First-principles data

Compound & Space group & System & Method & Remark & Result \\
\hline
H-transfer step from adsorbed AlH$_{2}$Cl to the Ru(0001) surface, AlH$_{2}$Cl* → AlHCl* + H* & - & - & r2SCAN+rVV10//rev-vdW-DF2 & this method puts whole depositions too far uphill & ΔE of reaction with adsorbates at infinite separation -0.02 eV \\
HfZrO$_{4}$ (HZO) & Pc & La-H pair (La$_\text{Hf}$–H$_\text{i}$), chemically ordered alloy, most stable configuration at every charge state & DFT (r2SCAN) & not checked against measurements & lowest principal elastic dipole moment at charge 0 (positive sign: defect expands the lattice) 17.7 eV; middle principal value of the elastic dipole tensor P$_{ij}$ at q = 0 (positive = expands the crystal) 21.4 eV; maximum eigenvalue of the elastic dipole tensor P$_{ij}$ for q = 0 (positive = expansive) 22.9 eV \\